{"formula": "α-cristobalite SiO2(101) with a single-silanol density of 4.9 nm⁻²", "case": "band of the antisymmetric O-C stretch of CH bonded to two O (mixed with the bend of CH bonded to two O; one mode per cell) at the reacting site after the step O-Ru(C5H5)* + HCOOH → O-Ru(O2CH)* + CpH (earlier: RuCp2 binds at O-H and loses Cp as CpH), slab model with a cell area of 1.6 nm²", "xc": "r²SCAN+rVV10", "remark": "the product may have lower forms", "average bond length for the stretching mode [Å]": 1.266, "Cartesian force constant of the bonded pair projected onto the bond axis [eV/Å²]": 44.9}